formula & symmetry & case & functional & ω at 50% κ_ph accumulation (100 nm grains) [cm⁻¹] & ω at 90% κ_ph accumulation (100 nm grains) [cm⁻¹] \\
\hline
BaIn2Te4 & Cccm & at 300 K & r2SCAN+rVV10 & 32 & 83 \\
BaPtGeO6 & P312 & at 300 K & r²SCAN & 62 & 162 \\
BiAlRuO6 & P42nm & at 600 K & r²SCAN & 87 & 270 \\
actinium bromide & P63/m & at 300 K & r2SCAN+rVV10 & 40 & 109 \\